We ran r²SCAN+rVV10 on a slab model of the antipolar orthorhombic Pbca Hf₀.₅Zr₀.₅O₂ (100) surface (free-standing, 6 cation layers) (indexed using lattice parameters 10.0, 5.2 and 5.1 Å, alternating planes of hafnium and zirconium, uptake of 1 H₂O per 27 Å² cell on each face) (remark: not checked against measurements) and found that its cation sublattice layer spacing L1–L2 (L1 at the surface, both faces averaged) is 2.302 angstrom, its cation sublattice layer spacing L2–L3 (L1 at the surface, both faces averaged) is 2.698 angstrom and its cation sublattice layer spacing L3–L4 (L1 at the surface, both faces averaged) is 2.305 angstrom.